[HISS] α-quartz silica, substitutional osmium on the silicon site, total magnetic moment 1 μB for q = +1 and 0 μB for q = 0 (remark: the spin is unsure; such values missed their lab check): emission bandwidth at 0 K for electron capture by a center of charge +1 = 0.57 eV, PL band width W(0 K) for hole capture by the 0 state = 0.59 eV